Computed values

An O atom (bonded to 3 Ga; 2.08 Å from the defect) at an O vacancy (charge +2; the missing O was bonded to 1 In and 2 Ga; nearest metals Ga at 1.9 Å, In at 2.2 Å, Ga at 2.3 Å, Ga at 3.2 Å and Ga at 3.3 Å) in In-Ga-O in the amorphous phase (In:Ga at. ratio 1:5) was studied in r2SCAN meta-GGA (remark: such values missed their lab check; a learned potential made the glass), where its ¹⁷O quadrupole coupling constant (C_Q) equals 5.99 MHz and its quadrupole asymmetry parameter η equals 0.07. An O atom (bonded to 3 Ga at 1.89 to 2.00 Å) in Ga-Zn-O in the amorphous phase (Ga:Zn at. ratio 2:1) (defect-free, quenched sample 7) was studied in r2SCAN meta-GGA (remark: such values missed their lab check; a learned potential made the glass), where its ¹⁷O quadrupole coupling constant (C_Q) equals 5.70 MHz and its quadrupole asymmetry parameter η equals 0.56. An O atom (bonded to 2 In and 1 Zn; 2.59 Å from the defect) at interstitial H (charge +1; as a hydroxyl; nearest metals Zn at 2.4 Å, In at 2.8 Å, In at 2.8 Å, In at 2.9 Å and In at 3.2 Å) in In-Zn-O in the amorphous phase (In:Zn at. ratio 2:1) was studied in HSE06 on r²SCAN geometries (remark: such values missed their lab check; a learned potential made the glass), where its ¹⁷O quadrupole coupling constant (C_Q) equals 2.94 MHz. An O atom (bonded to 2 In and 1 Ga at 1.86 to 2.07 Å) in In-Ga-O in the amorphous phase (In:Ga at. ratio 2:1) (defect-free, quenched sample 3) was studied in r2SCAN meta-GGA (remark: such values missed their lab check; a learned potential made the glass), where its ¹⁷O quadrupole coupling constant (C_Q) equals 5.25 MHz and its quadrupole asymmetry parameter η equals 0.24. An O atom (bonded to 3 Ga; 3.02 Å from the defect) at an O vacancy with two H 2.7 and 4.2 Å away (charge +2; as one H on metal and a hydroxyl; the missing O was bonded to 3 Ga; the metals nearest to the vacant site are Ga at 2.0 Å, Ga at 2.1 Å, Ga at 2.4 Å, Ga at 2.8 Å and Ga at 3.4 Å) in amorphous Ga-Zn oxide (Ga:Zn = 5:1) was studied in LAK on r²SCAN geometries (remark: such values missed their lab check; a learned potential made the glass), where its ¹⁷O quadrupole coupling constant (C_Q) equals 3.99 MHz. An O atom (bonded to 1 In, 2 Ga and 1 Zn at 1.88 to 2.54 Å) in a-In–Ga–Zn–O with cation ratio In:Ga:Zn = 2:3:1 (defect-free, quenched sample 7) was studied in r2SCAN meta-GGA (remark: such values missed their lab check; a learned potential made the glass), where its ¹⁷O quadrupole coupling constant (C_Q) equals -2.06 MHz and its quadrupole asymmetry parameter η equals 0.15.